With DFT-HSE06, we obtain for K2CdSiTe4 [Fmm2] (+0.75% biaxial strain in the (010) plane) (remark: doubtful) an effective mass of electrons of 0.60 m₀. Calculations on orthorhombic TlF [Pbcm] with DFT (LDA) (remark: doubtful: it includes the strain energy of another functional's geometry) yield a ΔHf of -1.79 eV atom⁻¹. When it is measured, the formation enthalpy is -324.7 kJ/mol, or -1.683 eV/atom (298 K).